| Compound | Case | Method | Remark | Harmonic wavenumber of the guest with the glass held still (highest mode) [cm-1] | Harmonic wavenumber of the guest with the glass held still (2nd highest mode) [cm-1] | Harmonic wavenumber of the guest with the glass held still (3rd highest mode) [cm-1] | Harmonic wavenumber of the guest with the glass held still (4th highest mode) [cm-1] | Harmonic wavenumber of the guest with the glass held still (5th highest mode) [cm-1] | Harmonic wavenumber of the guest with the glass held still (6th highest mode) [cm-1] |
|---|---|---|---|---|---|---|---|---|---|
| low-density a-SiO2 | one H2O molecule, TS geometry at one supercell's bottleneck, ringed by 7 Si and 7 O atoms and centred 2.38 Å from the nearest atom of the empty host, with a closest H–O contact of 1.89 Å | r²SCAN+rVV10 | the glass is a bond-switching model; one of the path's saddles is unconfirmed, so the barrier may be too low; a lower path may be missing | 3880 | 3750 | 1580 | 490 | 350 | 270 |